DFT results

Task: estimate the r²SCAN molecular dynamics result for the recoil ejection of Cl from the surface of H-covered Si(110) (one H on each first-layer Si) after incorporating 2.4 HCl units per nm² of surface (single recoil event of 9.322 eV, Cl knocked outward at 0° to the surface normal, starting 1.01 Å below the highest atom, 1 Cl-Si bond to the substrate, 1.25 nm² supercell at 0 K).
Answer: force pulling the Cl back (at 61.87 fs) 1.71 eV/Å, force pulling the Cl back (at 74.31 fs) 1.58 eV/Å, force pulling the Cl back (at 89.17 fs) 0.97 eV/Å, force pulling the Cl back (at 106.77 fs) 0.52 eV/Å and force pulling the Cl back (at 126.57 fs) 0.20 eV/Å